Simulation summary

harmonic transition-state theory on RPBE//rev-vdW-DF2 predicts that the reaction Ru(CH2CHCHCH2)(PhEt)* → Ru(PhEt)* + CH2CHCHCH2* on Ru(10-15) precovered with 11.8 H per nm² (1.69 nm² cell, PhEt: ethylbenzene) (remark: an adsorbate's ring lies on the surface, and has nearly left its metal; may be too fast, as any rise to the separated fragments isn't counted) has a log10 of the forward rate constant in s⁻¹ at 200 °C of 9.6, a log10 of the forward rate constant in s⁻¹ at 300 °C of 10.3 and a log10 of the forward rate constant in s⁻¹ at 400 °C of 10.7.
harmonic transition-state theory on RPBE//rev-vdW-DF2 gives the reaction Rh(EtCp)(cod)* → Rh(cyclo[C(CHCH3)CHCHCHCH])(cod)* + H* on Rh(111) precovered with 7.6 O per nm² (1.57 nm² cell, cod: 1,5-cyclooctadiene) (remark: includes a transfer of charge that depends on the cell, and is probably overstated; the layer has a lower arrangement that the search missed; the layer rearranges into a higher form than its reference, and a lower one may exist; the search may have missed a lower arrangement of the layer; may be too fast, as any rise to the separated fragments isn't counted; the reactant is unbound in this method, so this means little) a log10 of the forward rate constant in s⁻¹ at 200 °C of -7.4, a log10 of the forward rate constant in s⁻¹ at 300 °C of -4.0 and a log10 of the forward rate constant in s⁻¹ at 400 °C of -1.6.
harmonic transition-state theory on r2SCAN+rVV10//rev-vdW-DF2 gives the dissociation step *Mo(CO)2 → *Mo(CO) + *CO on C/Mo(110) with 11.6 C atoms per nm² already on the surface (1.12 nm² cell) (remark: the same calculation in rev-vdW-DF2 missed its lab check on clean surfaces' barriers; the surface itself rearranges; the layer rearranges into a lower form than its reference; the layer has a lower arrangement that the search missed; counts from the reactant's rearranged layer; the search may have missed a lower arrangement of the layer; may include a further rebuilding of the surface) a log10 of the forward rate constant in s⁻¹ at 200 °C of -2.6, a log10 of the forward rate constant in s⁻¹ at 300 °C of 0.1, a log10 of the forward rate constant in s⁻¹ at 400 °C of 2.1 and a log₁₀(k_−1/s⁻¹), reverse step, per site with θ = 1 for each reacting adsorbate, T = 300 °C of 2.6.
harmonic transition-state theory on rev-vdW-DF2 predicts that Si3H8(ads) → SiH3SiH2SiH2(ads) + H(ads) on Si-terminated CoSi2(111), acac-precovered at 3.4 nm⁻² (1.49 nm² cell, acac: acetylacetonate) (remark: this method missed its lab check on clean surfaces' barriers; the layer has a lower arrangement that the search missed) has a log10 of the forward rate constant in s⁻¹ at 200 °C of -2.5, a log10 of the forward rate constant in s⁻¹ at 300 °C of -0.1, a log10 of the forward rate constant in s⁻¹ at 400 °C of 1.6 and a log10 of the reactive uptake coefficient at 300 °C, excluding site blocking by the layer of -13.8.
harmonic transition-state theory on r2SCAN+rVV10//rev-vdW-DF2 gives Ir(acac)2* + H* → Ir(acac)* + Hacac* on Ir(211) (Hacac: acetylacetone (enol), acac: acetylacetonate) (remark: the same calculation in rev-vdW-DF2 missed its lab check on barriers; the saddle is only one stage's, and another may be higher; the barrier may be far too high, as the path may not begin at the reactant's lowest pose; DFT didn't follow the whole path) a log10 of the forward reaction rate per site in s⁻¹ at unit coverages and 200 °C of -4.7, a log10 of the forward reaction rate per site in s⁻¹ at unit coverages and 300 °C of -1.6, a log10 of the forward reaction rate per site in s⁻¹ at unit coverages and 400 °C of 0.6 and a log₁₀(k_−1/s⁻¹), reverse step, per site with θ = 1 for each reacting adsorbate, T = 300 °C of 1.5.
harmonic transition-state theory on r2SCAN+rVV10//rev-vdW-DF2 predicts that the surface reaction NH3_ad → NH2_ad + H_ad on Si-terminated NbSi2(10-12) in the presence of 5.9 coadsorbed N per nm² (1.53 nm² cell) (remark: the same calculation in rev-vdW-DF2 missed its lab check on clean surfaces' barriers; the surface itself rearranges; the layer rearranges into a lower form than its reference; an adsorbed state may be short-lived; the layer has a lower arrangement that the search missed; counts from the reactant's rearranged layer; the top may be too high, as its layer is in a higher form than the reactant's) has a log10 of the forward rate constant in s⁻¹ at 200 °C of 2.6, a log10 of the forward rate constant in s⁻¹ at 300 °C of 4.2 and a log10 of the forward rate constant in s⁻¹ at 400 °C of 5.4.
harmonic transition-state theory on RPBE//rev-vdW-DF2 predicts that the reaction MoI4* + H* → MoI3* + HI* on Si-terminated tetragonal MoSi2(112) precovered with 7.3 H per nm² (1.24 nm² cell) (remark: the surface itself rearranges; the layer rearranges into a higher form than its reference, and a lower one may exist; it may split as it lands; only an estimate, as no saddle converged; may be too fast, as any rise to the separated fragments isn't counted) has a log10 of the forward reaction rate per site in s⁻¹ at unit coverages and 200 °C of -7.0, a log10 of the forward reaction rate per site in s⁻¹ at unit coverages and 300 °C of -3.5 and a log10 of the forward reaction rate per site in s⁻¹ at unit coverages and 400 °C of -1.1.
harmonic transition-state theory on RPBE//rev-vdW-DF2 gives the reaction Al(CH3CH(CH2)CH3)3* → Al(CH3CH(CH2)CH3)2* + CH3CH(CH2)CH3* on Al-terminated RuAl(100) precovered with 2.5 (Cp) per nm² (1.61 nm² cell) (remark: may be too fast, as any rise to the separated fragments isn't counted; the reactant is unbound in this method, so this means little) a log10 of the forward rate constant in s⁻¹ at 200 °C of -7.6, a log10 of the forward rate constant in s⁻¹ at 300 °C of -4.3 and a log10 of the forward rate constant in s⁻¹ at 400 °C of -2.0.
harmonic transition-state theory on r2SCAN+rVV10//rev-vdW-DF2 gives the reaction Al(dmap)* → Al* + dmap* on Al-terminated Ni2Al3(10-11) (dmap: 1-dimethylamino-2-propoxide) (remark: the same calculation in rev-vdW-DF2 missed its lab check on barriers; DFT didn't follow the whole path) a log10 of the forward rate constant in s⁻¹ at 200 °C of 4.4, a log10 of the forward rate constant in s⁻¹ at 300 °C of 5.9, a log10 of the forward rate constant in s⁻¹ at 400 °C of 6.9 and a log₁₀(k_−1/s⁻¹), reverse step, per site with θ = 1 for each reacting adsorbate, T = 300 °C of 2.9.
harmonic transition-state theory on rev-vdW-DF2 gives O atom transfer from adsorbed CO2 to the Al-terminated NiAl(100) surface, leaving CO* (remark: this method missed its lab check on barriers) a log10 of the forward rate constant in s⁻¹ at 200 °C of 6.8, a log10 of the forward rate constant in s⁻¹ at 300 °C of 7.9, a log10 of the forward rate constant in s⁻¹ at 400 °C of 8.7, a log₁₀(k_−1/s⁻¹), reverse step, per site with θ = 1 for each reacting adsorbate, T = 300 °C of 1.0 and a base-10 logarithm of the reactive sticking coefficient at 300 °C of 0.0.
harmonic transition-state theory on RPBE//rev-vdW-DF2 gives hydrogen transfer to the surface (AlH(CH3)2* → Al(CH3)2* + H*) on θ-CuAl2(001) with Al termination and an initial Cl adatom density of 9.6 nm⁻² (1.46 nm² cell) (remark: the surface itself rearranges; the layer rearranges into a higher form than its reference, and a lower one may exist; the layer has a lower arrangement that the search missed; may include a further rebuilding of the surface) a log10 of the forward rate constant in s⁻¹ at 200 °C of 9.9, a log10 of the forward rate constant in s⁻¹ at 300 °C of 10.3 and a log10 of the forward rate constant in s⁻¹ at 400 °C of 10.6.
harmonic transition-state theory on r2SCAN+rVV10//rev-vdW-DF2 gives bond scission in adsorbed SiCl2I yielding SiClI* + Cl* on the Ni/Si termination of NiSi(010) (Miller indices for b < a < c) (remark: the same calculation in rev-vdW-DF2 missed its lab check on barriers) a log10 of the forward rate constant in s⁻¹ at 200 °C of 10.4, a log10 of the forward rate constant in s⁻¹ at 300 °C of 10.9, a log10 of the forward rate constant in s⁻¹ at 400 °C of 11.2 and a log₁₀(k_−1/s⁻¹), reverse step, per site with θ = 1 for each reacting adsorbate, T = 300 °C of 2.3.